Calculated properties

TiNiCuGa (space group No. 216) | r2SCAN | colour CIELAB (L*): 72 | colour CIELAB (a*): -2 | colour CIELAB (b*): -1 | colour CIELAB (C*): 2
La₄Pt₃Ga (space group No. 25) | r2SCAN | colour CIELAB (L*): 72 | colour CIELAB (a*): 1 | colour CIELAB (b*): 1 | colour CIELAB (C*): 2